Calculated properties

With LAK on r²SCAN geometries, we obtain for an O atom (bonded to 1 Ga and 2 Zn; 3.73 Å from the defect) at interstitial H (charge +1; as a hydroxyl; nearest metals Ga at 2.4 Å, Zn at 2.4 Å, In at 3.1 Å, Ga at 3.3 Å and Ga at 3.3 Å) in low-density amorphous structure of InGaZnO4 at 5.24 grams per cubic centimetre (remark: such values missed their lab check; a learned potential made the glass) a quadrupole coupling C_Q of ¹⁷O of 3.60 MHz.